First-principles data

crystal, system, method, remark, result
the aqueous cleavage of the Ge-Ge bond of GeH3-GeH3 (a cluster model of germanium) by HF2⁻ with NH4⁺, "3 further explicit waters, etchant at 1 mol/L, its parts already together, direct path with no adduct", ωB97M-V/C-PCM//B3LYP-D4, this method missed its lab check, "complexation free energy at 25 °C (reactant complex minus separated reactants) 43.0 kJ/mol; G_rel(TS) referenced to separated reactants, Ge-F bond making, Ge-Ge bond breaking plus H transfer, 25 °C 155.1 kJ/mol; G_rel of the product complex (25 °C, reference: infinitely separated reactants) 35.4 kJ/mol"
cleavage of the Si–N bond of the silicon nitride cluster model Si(OH)3-NH2 by HF in aqueous solution, "+1 explicit H2O, [etchant] = 1 M, associative route", r²SCAN-D4/SMD//B3LYP-D4, this method missed its lab check, "complexation free energy at 25 °C (reactant complex minus separated reactants) -3.3 kJ/mol; free energy of the Si–F bond-forming transition state TS1 relative to the isolated reactants at 25 °C 19.2 kJ/mol; free energy of the adduct intermediate relative to the isolated reactants at 25 °C -57.3 kJ/mol; G_rel(TS2) at 25 °C (Si–N bond rupture, isolated reactants = 0) -39.9 kJ/mol; G_rel of the product complex (25 °C, reference: infinitely separated reactants) -61.7 kJ/mol"
aqueous hydrolysis of the silicon–nitrogen bond by H2O in silicon nitride modeled as the Si(OH)3-NHSiH3 cluster, "etchant at 1 mol/L, no additional explicit waters, direct adduct-free path", ωB97M-V/SMD//B3LYP-D4, this method missed its lab check, "complexation free energy at 25 °C (reactant complex minus separated reactants) 9.0 kJ/mol; free energy of activation (ΔG‡) measured from the separate reactants for replacing the Si-N bond with Si-O at 25 °C 123.5 kJ/mol; G_rel of the product complex (25 °C, reference: infinitely separated reactants) -18.7 kJ/mol"
Si-N bond breaking in silicon nitride (modeled by the cluster Si(OH)3-NHSi(OH)3) by an aqueous etchant of HF plus H3PO4, associative route in 1 M pre-associated etchant with 3 extra explicit solvent waters, PBE0-D3(BJ)/SMD//B3LYP-D4, this method missed its lab check, "complexation free energy at 25 °C (reactant complex minus separated reactants) 14.4 kJ/mol; free energy of the adduct intermediate relative to the isolated reactants at 25 °C -3.7 kJ/mol; G_rel(TS2) at 25 °C (Si–N bond rupture, isolated reactants = 0) -3.6 kJ/mol; G_rel of the product complex (25 °C, reference: infinitely separated reactants) -70.9 kJ/mol"
cleavage of the Al–N bond by aqueous OH⁻ in the Al(OH)F(H2O)-NHAl(OH)2(H2O) cluster model of AlN, "3 additional explicit water molecules, 1 M etchant, hydrolysis", r²SCAN-D4/SMD//B3LYP-D4, "this method missed its lab check; includes the metal's uptake of water; the metal may hold too few waters; forms with a further bridge, which can be much lower, were left out", "complexation free energy at 25 °C (reactant complex minus separated reactants) -59.2 kJ/mol; ΔG(separated reactants → TS) at 25 °C for Al–N rupture -16.1 kJ/mol; G_rel of the product complex (25 °C, reference: infinitely separated reactants) -102.4 kJ/mol"
aqueous Si-Br scission on post-halogen-etch Si (Si(SiH3)3-Br cluster) with F⁻ as the attacking species, "explicit solvation by 2 further H2O, 1 mol dm⁻³ etchant, by an associative mechanism", ωB97M-V/C-PCM//B3LYP-D4, this method missed its lab check, "complexation free energy at 25 °C (reactant complex minus separated reactants) 29.2 kJ/mol; free energy of the adduct intermediate relative to the isolated reactants at 25 °C -64.8 kJ/mol; G_rel of the product complex (25 °C, reference: infinitely separated reactants) -70.5 kJ/mol"
the aqueous cleavage of the Si-O bond of SiF3-OSi(OH)3 (a cluster model of SiO2) by acid hydrolysis with H3O⁺, "2 further explicit waters, etchant at 1 mol/L, associative path", LC-ωPBE-D3(BJ)/SMD//B3LYP-D4, "this method missed its lab check; probably too high, as the hydronium must stay beside the bond", "complexation free energy at 25 °C (reactant complex minus separated reactants) 26.3 kJ/mol; free energy of the Si–O bond-forming transition state TS1 relative to the isolated reactants at 25 °C 49.8 kJ/mol; free energy of intermediate 1 (adduct) at 25 °C with respect to the separated reactants 40.2 kJ/mol; ΔG‡(TS2) with respect to the separated reactants for Si–O bond formation at 25 °C 70.7 kJ/mol; Gibbs free energy change from the separated reactants to the second intermediate, an adduct, at 25 °C 60.9 kJ/mol; ΔG(separated reactants → adduct IM3) at 25 °C 55.8 kJ/mol"
the aqueous oxidation of the Ge-Ge bond of Ge(GeH3)(OH)2-GeH3 (a cluster model of germanium) by Br2, "3 further explicit waters, etchant at 1 mol/L, one-step oxidation", PBE0-D3(BJ)/SMD//B3LYP-D4, this method missed its lab check, "complexation free energy at 25 °C (reactant complex minus separated reactants) 24.1 kJ/mol; Gibbs energy of the transition state relative to the separated reactants (2 Ge-Br bonds form, Ge-Ge breaks and Br-Br breaks, 25 °C) 54.3 kJ/mol; G_rel of the product complex (25 °C, reference: infinitely separated reactants) -227.7 kJ/mol"
Si–H bond scission by HF(aq) in the Si(SiH3)3–H cluster model of Si, "explicit solvation by 4 further H2O, 1 mol dm⁻³ etchant, by an associative mechanism", LC-ωPBE-D3(BJ)/SMD//B3LYP-D4, this method missed its lab check, "complexation free energy at 25 °C (reactant complex minus separated reactants) 28.5 kJ/mol; free energy of the adduct intermediate relative to the isolated reactants at 25 °C 88.1 kJ/mol; G(TS2) − G(separated reactants) for the Si–H bond-breaking and H-transfer step at 25 °C 96.9 kJ/mol; G_rel of the product complex (25 °C, reference: infinitely separated reactants) -12.5 kJ/mol"
Ge–Ge bond scission by HF2⁻ in water for the germanium model cluster Ge(GeH3)(OH)2–GeH3, "explicit solvation by 3 further H2O, 1 mol dm⁻³ etchant, by an associative mechanism", LC-ωPBE-D3(BJ)/SMD//B3LYP-D4, this method missed its lab check, "complexation free energy at 25 °C (reactant complex minus separated reactants) 21.4 kJ/mol; free energy of intermediate 1 (adduct) at 25 °C with respect to the separated reactants 38.9 kJ/mol; ΔG_TS2 (Ge-Ge breaking, T = 25 °C, relative to the free reactants) 133.1 kJ/mol; ΔG of the second intermediate vs. separated reactants (bond broken, new group bound to the center, 25 °C) 125.0 kJ/mol; free energy of the H-transfer transition state TS3 relative to the isolated reactants at 25 °C 122.7 kJ/mol"
cleavage of the Si–O bond by aqueous HF2⁻ in the Si(OH)3-OSi(OH)2F cluster model of SiO2, "explicit solvation by 3 further H2O, 1 mol dm⁻³ etchant, by an associative mechanism", ωB97M-V/SMD//B3LYP-D4, this method missed its lab check, "complexation free energy at 25 °C (reactant complex minus separated reactants) -1.9 kJ/mol; free energy of the Si–F bond-forming transition state TS1 relative to the isolated reactants at 25 °C 43.7 kJ/mol; free energy of the adduct intermediate relative to the isolated reactants at 25 °C 15.4 kJ/mol; G(TS2) − G(separated reactants) for Si–O bond breaking with H transfer at 25 °C 21.3 kJ/mol; G_rel of the product complex (25 °C, reference: infinitely separated reactants) 3.0 kJ/mol"
aqueous Si-O scission with F⁻ as the etching species (Si(OSiH3)(OH)2-OSiH3 cluster for SiO2), "explicit solvation by 6 further H2O, 1 mol dm⁻³ etchant, by an associative mechanism", ωB97M-V/C-PCM//B3LYP-D4, this method missed its lab check, "complexation free energy at 25 °C (reactant complex minus separated reactants) 5.3 kJ/mol; free energy of the Si–F bond-forming transition state TS1 relative to the isolated reactants at 25 °C 29.0 kJ/mol; free energy of the adduct intermediate relative to the isolated reactants at 25 °C 10.6 kJ/mol; G_rel(TS2) at 25 °C (Si–O bond rupture, isolated reactants = 0) 53.3 kJ/mol; G_rel of the product complex (25 °C, reference: infinitely separated reactants) 20.6 kJ/mol"
"aqueous reaction SiH(OH)2-NHSiH3 + HF + H3O⁺ (Si–N cleavage, silicon nitride cluster model)", associative route in 1 M pre-associated etchant with 3 extra explicit solvent waters, PBE0-D3(BJ)/SMD//B3LYP-D4, this method missed its lab check, complexation free energy at 25 °C (reactant complex minus separated reactants) 9.9 kJ/mol
the aqueous cleavage of the Si-O bond of Si(OSiH3)2(OH)-OH (a cluster model of SiO2) by water (helped by H3PO4), "3 further explicit waters, etchant at 1 mol/L, associative path", r²SCAN-D4/SMD//B3LYP-D4, this method missed its lab check, "complexation free energy at 25 °C (reactant complex minus separated reactants) 3.2 kJ/mol; free energy of the Si–O bond-forming transition state TS1 relative to the isolated reactants at 25 °C 66.2 kJ/mol; free energy of the adduct intermediate relative to the isolated reactants at 25 °C 64.1 kJ/mol; ΔG‡ of TS2 (Si–O scission with 2 H transfers, 25 °C) measured from the separated reactants 71.2 kJ/mol; G_rel of the product complex (25 °C, reference: infinitely separated reactants) 21.4 kJ/mol"
water attack on cluster-modeled InAs (In(OH)2(H2O)-AsH2) with In-As bond rupture in aqueous solution, "hydrolysis, 1 extra explicit water, pure water", ωB97M-V/C-PCM//B3LYP-D4, this method missed its lab check; includes the metal's uptake of water; the metal may hold too few waters, "complexation free energy at 25 °C (reactant complex minus separated reactants) -10.5 kJ/mol; TS1 free energy relative to the separate reactants at 25 °C (3 H transfers) 110.1 kJ/mol; Gibbs free energy of the intermediate (bond intact, no new ligand other than water on the metal) relative to the separated reactants at 25 °C 56.7 kJ/mol; G_rel(TS2) at 25 °C (In–As bond rupture, isolated reactants = 0) 64.5 kJ/mol"
hydrolytic Si–Cl bond cleavage by aqueous acid (H3O⁺) in the Si(SiH3)3–Cl cluster model of halogen-etched Si, "explicit solvation by 2 further H2O, 1 mol dm⁻³ etchant, by an associative mechanism", ωB97M-V/SMD//B3LYP-D4, "this method missed its lab check; probably too high, as the hydronium must stay beside the bond", "complexation free energy at 25 °C (reactant complex minus separated reactants) 35.0 kJ/mol; free energy of the adduct intermediate relative to the isolated reactants at 25 °C 71.2 kJ/mol; G_rel of the product complex (25 °C, reference: infinitely separated reactants) 73.6 kJ/mol"
Si–H bond-breaking reaction of the model silicon cluster SiH(SiH3)2-H with water in the aqueous phase, "pure water, 6 explicit water molecules added, via the associative pathway", LC-ωPBE-D3(BJ)/SMD//B3LYP-D4, this method missed its lab check, "complexation free energy at 25 °C (reactant complex minus separated reactants) 21.8 kJ/mol; free energy of the adduct intermediate relative to the isolated reactants at 25 °C 103.3 kJ/mol; free-energy change at 25 °C on going from the separated reactants to the second transition state (in which Si–H breaks and 2 H transfers occur) 109.6 kJ/mol; G_rel of the product complex (25 °C, reference: infinitely separated reactants) -22.1 kJ/mol"
the aqueous cleavage of the Si-O bond of SiF3-OSi(OH)3 (a cluster model of SiO2) by F⁻, "no further explicit waters, etchant at 1 mol/L, associative path", ωB97M-V/SMD//B3LYP-D4, "this method missed its lab check; with so few waters the separated reactants lie too high, so the etchant seems too reactive", "complexation free energy at 25 °C (reactant complex minus separated reactants) -49.4 kJ/mol; free energy of the Si–F bond-forming transition state TS1 relative to the isolated reactants at 25 °C -45.6 kJ/mol; free energy of the adduct intermediate relative to the isolated reactants at 25 °C -113.9 kJ/mol; G_rel of the product complex (25 °C, reference: infinitely separated reactants) 29.1 kJ/mol"
aqueous cleavage of the Si-N bond of Si(OPO(OH)2)(OH)2-NHSiH3 (a cluster model of nitride in phosphoric acid) by F⁻ with NH4⁺, associative route in 1 M pre-associated etchant with 3 extra explicit solvent waters, r²SCAN-D4/SMD//B3LYP-D4, this method missed its lab check, "complexation free energy at 25 °C (reactant complex minus separated reactants) -36.4 kJ/mol; free energy of the Si–F bond-forming transition state TS1 relative to the isolated reactants at 25 °C -2.8 kJ/mol; free energy of the adduct intermediate relative to the isolated reactants at 25 °C -55.4 kJ/mol; G_rel(TS2) at 25 °C (Si–N bond rupture, isolated reactants = 0) -50.8 kJ/mol; G_rel of the product complex (25 °C, reference: infinitely separated reactants) -71.6 kJ/mol"
reaction in which HF2⁻ cleaves the B–O bond of the borosilicate glass model fragment B(OH)2-OSi(OH)3 in an aqueous medium, "explicit solvation by 2 further H2O, 1 mol dm⁻³ etchant, by an associative mechanism", LC-ωPBE-D3(BJ)/SMD//B3LYP-D4, this method missed its lab check, "complexation free energy at 25 °C (reactant complex minus separated reactants) 6.5 kJ/mol; free energy of the B–F bond-forming transition state TS1 relative to the isolated reactants at 25 °C 49.8 kJ/mol; free energy of the adduct intermediate relative to the isolated reactants at 25 °C 5.6 kJ/mol; G(TS2) − G(separated reactants) for B–O bond breaking with H transfer at 25 °C 43.8 kJ/mol; G_rel of the product complex (25 °C, reference: infinitely separated reactants) -10.1 kJ/mol"
neutral hydrolysis of the Mo–N bond of MoO2(OH)-NHMoO2OH (a model cluster for the oxidized molybdenum nitride surface) in water, "hydrolysis in pure water, 3 additional explicit water molecules", r²SCAN-D4/SMD//B3LYP-D4, "this method missed its lab check; includes the metal's uptake of water; the metal may hold too few waters; forms with a further bridge, which can be much lower, were left out", "complexation free energy at 25 °C (reactant complex minus separated reactants) -28.0 kJ/mol; ΔG(separated reactants → TS) at 25 °C for Mo–N rupture -21.2 kJ/mol; G_rel of the product complex (25 °C, reference: infinitely separated reactants) -93.2 kJ/mol"
wet-chemical Si-Ge bond oxidation in SiGe (SiH(OH)2-GeH3 cluster) by aqueous H2O2 containing HCl, "multi-step oxidation pathway, 3 extra explicit waters, 1 mol L⁻¹ pre-associated etchant", ωB97M-V/C-PCM//B3LYP-D4, this method missed its lab check, "complexation free energy at 25 °C (reactant complex minus separated reactants) 17.4 kJ/mol; Gibbs free energy of the first transition state (Si-O bond formation and H transfer) relative to the separated reactants at 25 °C 45.9 kJ/mol; free energy of intermediate 1 (adduct) at 25 °C with respect to the separated reactants 46.2 kJ/mol; relative Gibbs energy of TS2 (hydrogen transfer, 25 °C, separated reactants as zero) 50.5 kJ/mol; Gibbs free energy change from the separated reactants to the second intermediate, an adduct, at 25 °C 47.2 kJ/mol; ΔG of TS3 relative to separated reactants (Ge–O formation, Si–Ge and O–O scission, H transfer, 25 °C) 77.7 kJ/mol"
"Si–O scission (cluster: Si(CH3)(OH)2-OSiH3, model for: low-k OSG, etchant: aq. OH⁻)", "no additional explicit waters, 1 M etchant, associative pathway", PBE0-D3(BJ)/SMD//B3LYP-D4, "this method missed its lab check; with so few waters the separated reactants lie too high, so the etchant seems too reactive", "complexation free energy at 25 °C (reactant complex minus separated reactants) -50.6 kJ/mol; free energy of the Si–O bond-forming transition state TS1 relative to the isolated reactants at 25 °C 11.7 kJ/mol; free energy of the adduct intermediate relative to the isolated reactants at 25 °C -16.6 kJ/mol; G_rel(TS2) at 25 °C (Si–O bond rupture, isolated reactants = 0) -8.7 kJ/mol; G_rel of the product complex (25 °C, reference: infinitely separated reactants) -51.1 kJ/mol"
aqueous cleavage of the Si-C bond of SiF3-CH2SiH3 (a cluster model of SiC or SiCO) by OH⁻ with N(CH3)4⁺, associative route in 1 M pre-associated etchant with 3 extra explicit solvent waters, ωB97M-V/C-PCM//B3LYP-D4, this method missed its lab check, "complexation free energy at 25 °C (reactant complex minus separated reactants) 26.4 kJ/mol; free energy of the adduct intermediate relative to the isolated reactants at 25 °C -69.1 kJ/mol; free-energy barrier height of TS2 vs. free reactants (Si–O made, Si–C broken, H transferred), 25 °C 66.8 kJ/mol; G_rel of the product complex (25 °C, reference: infinitely separated reactants) -158.9 kJ/mol"
the aqueous cleavage of the Ge-O bond of Ge(GeH3)3-OGeH3 (a cluster model of germanium's native oxide) by H3PO4, "3 further explicit waters, etchant at 1 mol/L, associative path", LC-ωPBE-D3(BJ)/SMD//B3LYP-D4, this method missed its lab check, "complexation free energy at 25 °C (reactant complex minus separated reactants) 3.6 kJ/mol; free energy of the Ge–O bond-forming transition state TS1 relative to the isolated reactants at 25 °C 52.8 kJ/mol; free energy of the adduct intermediate relative to the isolated reactants at 25 °C 20.4 kJ/mol; G_rel of the product complex (25 °C, reference: infinitely separated reactants) -6.8 kJ/mol"
"Ge–Si bond scission in aqueous Ge(SiH3)3-SiH3, a molecular model of SiGe, by H2O with the aid of H3PO4", "3 extra explicit H2O, [etchant] = 1 M, direct route, no adduct", LC-ωPBE-D3(BJ)/SMD//B3LYP-D4, this method missed its lab check, "complexation free energy at 25 °C (reactant complex minus separated reactants) 34.0 kJ/mol; Gibbs energy of activation Δ‡G at 25 °C referenced to the separated reactants (Ge–O bond making, Ge–Si bond breaking, hydrogen transfer) 200.5 kJ/mol; G_rel of the product complex (25 °C, reference: infinitely separated reactants) 53.9 kJ/mol"